{"compound": "Hf2TiGe2", "space_group": "P4/mbm", "system": "neutral C interstitial, 30-atom cell", "method": "DFT-PBEsol", "density of states within about 0.4 eV of the Fermi energy [states/eV per atom]": 0.643}
{"compound": "L10 PtFe", "system": "substitutional indium impurity at the platinum site, substitution level 1/16", "method": "DFT-PBEsol", "density of states within about 0.4 eV of the Fermi energy [states/eV per atom]": 0.768, "spin polarisation in the vicinity of the Fermi level [%]": -36.17, "maximum local spin moment [μB]": 2.882}
{"compound": "Mo2Ta", "space_group": "P-3m1, no. 164", "method": "DFT-r2SCAN", "density of states within about 0.4 eV of the Fermi energy [states/eV per atom]": 0.524}
{"compound": "TaSi2", "space_group": "P3112", "system": "Zn substituting for Si, 1 in 18", "method": "DFT-r2SCAN", "density of states within about 0.4 eV of the Fermi energy [states/eV per atom]": 0.265}